amorphous InGaZnO4 of low density (5.53 g/cm³), O atom (bonded to 2 In and 2 Ga; 3.17 Å from the defect) at an O vacancy (charge 0; the missing O was bonded to 2 In and 1 Zn; nearest metals In at 1.6 Å, In at 1.9 Å, Zn at 3.4 Å, Zn at 3.4 Å and Zn at 3.5 Å)
functional: r2SCAN
remark: not checked against measurements; a learned potential made the glass; with the core hole its sign may differ
initial-state O 1s binding-energy shift (relative to its element's mean in the defect-free film): 0.14 eV
initial-state O 1s binding-energy shift (relative to the same atom without the defect): 0.17 eV